Computed values

Compound  Space group  System  Functional  Remark  C_Q(³³S) [MHz]  Asymmetry parameter η  Atomic spin population (Voronoi partitioning) [electrons]  p-projected spin magnetization within the atom's PAW sphere [electrons]  d contribution to the site's PAW-sphere spin magnetisation [electrons]
diamond cubic Si  Fd-3m  S on Si's site next to a vacancy of Si, charge -1, spin 1/2, about Cs symmetry, nucleus: S with 3 Si at 2.31 Å, part of the defect, 3.76 Å from the atom with the most spin  HSE  sensitive to the k-mesh  23.8  0.01  0.008  0.001  0.001